Calculated properties

Ti2AlSn (P4/mmm) | r²SCAN | mean atoms-in-molecules (AIM) charge on Ti 0.81 e | mean atoms-in-molecules (AIM) charge on Al -0.06 e | mean atoms-in-molecules (AIM) charge on Sn -1.56 e